Computed values

## Co2RhNi2Al5 (Amm2), +1% biaxial strain in the (010) plane
r2SCAN meta-GGA results
computed band gap: 0.00 eV

## SrCa3O4 (Pm-3m)
DD-r2SCANH results
computed band gap: 6.20 eV